DFT results

[LDA] orthorhombic HfTa2W3 (Cmm2): volume = 16.7 Å³ per atom
[MACE-MPA-0 (machine-learned potential)] tetragonal CuGa3P2Te2 (P-4m2): bulk modulus = 61 GPa
[HSE06] Hf2GaN (P63/mmc): computed band gap = 0.00 eV
[GGA-PBEsol] cubic Ca2HgSi (Fm-3m) (remark: without LO-TO splitting): top optical phonon = 191 cm⁻¹
[PET-OMat-S (machine-learned potential)] HfGaAl2 (P4/mmm): energy of formation = -0.37 eV per atom
[GGA-PBEsol] monoclinic Ba2Bi2O2S3 (C2/m), -1.5% equibiaxial strain in (100): static permittivity = 34.5
[GGA-PBEsol] cubic CaMg3Te4 (P-43m): volume = 35.7 Å³ per atom
[GGA-PBEsol] tetragonal ScHfGa6 (P4/mmm) (remark: doubtful): density of states within about 0.2 eV of the Fermi level = 0.246 states/eV per atom
[r²SCAN] Ga2Te3 (R-3m): density of states within about 0.2 eV of the Fermi level = 0.335 states/eV per atom
[GGA-PBEsol] tetragonal SrAuZnGa2 (I-4m2): bulk modulus = 68 GPa
[SCAN+rVV10] tetragonal Ti5Ir3 (P4/mmm): energy of formation = -0.91 eV per atom
[LDA] YNi2GeAs (Fmm2): density of states within about 0.4 eV of the Fermi level = 0.520 states/eV per atom
[optPBE-vdW] trigonal CuAsSe (P-3m1): energy of formation = -0.07 eV per atom
[GGA-PBEsol] trigonal KRhS2 (P-3m1): bulk modulus = 73 GPa
[TM] Rb2ZrF4Cl2 (C2/m): mean electron mass = 4.60 electron masses
[HSE06+BSE] triclinic La2YScO6 (P1) (remark: doubtful): binding energy of the lowest direct exciton = 0.722 eV, energy of the lowest bright exciton = 5.111 eV, refractive index at 589 nm with excitons = 2.030
[WC] monoclinic LaNbO4 (P2/c) (remark: doubtful: it includes the strain energy of another functional's geometry): energy of formation = -3.22 eV per atom
[PET-OMat-S (machine-learned potential)] tetragonal YCo2NiB (P4/mmm), using the YRh2NiB cell parameters (remark: without LO-TO splitting): top optical phonon = 564 cm⁻¹
[PET-OMAD-S+D3(BJ) (machine-learned potential)] Te2Se (R3m), -1.2% biaxial strain in the (0001) plane: mean lattice thermal conductivity at 300 K = 1.986 W/(m K), lattice thermal conductivity across the c axis at 300 K = 2.207 W/(m K), lattice thermal conductivity along the c axis at 300 K = 1.542 W/(m K), mean lattice thermal conductivity at 300 K with a single isotope of each element = 2.006 W/(m K)
[rSCAN] rhombohedral CdSnAsSb (R3m), [0001] axis strained uniaxially by +4.5%: density of states within about 0.2 eV of the Fermi level = 0.054 states/eV per atom, energy relative to the unstrained cell = 11.85 meV/atom, uniaxial stress, positive in tension = 2.573 GPa
[HSE06] In5GaP2Bi4 (C2): energy of formation = -0.10 eV per atom
[DD-RSH-CAM] cubic Cs2RbAsF6 (Fm-3m), [110] axis strained uniaxially by +1.6%: computed band gap = 8.39 eV
[GGA-PBEsol] Rh4Ni2AlIn5 (I4/mmm): elastic constant C33 = 203.0 GPa, elastic constant C44 = 83.53 GPa, Poisson's ratio (Hill average) = 0.339, longitudinal speed of sound in a polycrystal = 4.904 km/s, transverse speed of sound in a polycrystal = 2.420 km/s, elastic Debye temperature = 325.7 K
[HISS] tetragonal MgS (P4_2/mnm), using the MgSe cell parameters: computed band gap = 4.34 eV